Computed values

DFT (r2SCAN) run on Zn3LaAs3 (0001) surface (P-3m1) finished: work function φ = 4.9 eV
DFT (r2SCAN) run on InScCu2Ba3O5Te2 (100) surface (I4mm) finished: work function φ = 2.9 eV
r²SCAN+rVV10 run on Ir3LaB2 (10-11) surface (P6/mmm) finished: work function φ = 3.6 eV
DFT (r2SCAN) run on YPd5Hg2 (I4/mmm), (116) surface finished: work function φ = 4.2 eV
DFT (r2SCAN) run on rock-salt titanium(IV) carbide (100) surface finished: work function φ = 4.6 eV; vs measured: work function 3.8 eV ((100) face)
DFT (r2SCAN) run on GaCoSc2 (111) surface (Fm-3m) finished: work function φ = 3.0 eV
DFT (r2SCAN) run on Ni7Si (114) surface (P4/mmm) finished: work function φ = 5.0 eV
r²SCAN+D4 run on NdTe3 (P21/m), (100) surface finished: work function φ = 4.4 eV
DFT (r2SCAN) run on ordered Zr0.5Ti0.5N (10-14) surface (R-3m) finished: work function φ = 2.4 eV
DFT (PBEsol) run on MoWZr (101) surface (Imma) finished: work function φ = 3.2 eV
DFT (r2SCAN) run on half-Heusler NiZrSb (110) surface, no spin finished: work function φ = 4.2 eV
DFT (r2SCAN) run on Ta3C2 (P-3m1), (0001) surface finished: work function φ = 4.9 eV
DFT (r2SCAN) run on Pt2Sm5Sb (102) surface (I4/mcm) finished: work function φ = 3.1 eV
DFT (r2SCAN) run on YHf2Au7 (Pmmn), (051) surface finished: work function φ = 4.5 eV
DFT (r2SCAN) run on Heusler AlHfCu2 (110) surface finished: work function φ = 4.5 eV
DFT (r2SCAN) run on Ac3O4 (0001) surface (P-31m) finished: work function φ = 3.0 eV